Calculated properties

compound  system  functional  minimum O-Rh distance [Å]  net Bader charge of the O solute atom [e]  V$_{Voronoi}$(O solute) [Å^3]
O interstitial at the asymmetric Σ75 (3 $\bar{4}$ 0)/(2 $\bar{1}$1 10) grain boundary in fcc Rh (misorientation 52.2°)  position 148 in the MLIP stability order of 164 sites (most stable = 1), coverage of 0.92 solute atoms per nm²  r2SCAN meta-GGA  1.98  -0.89  10.7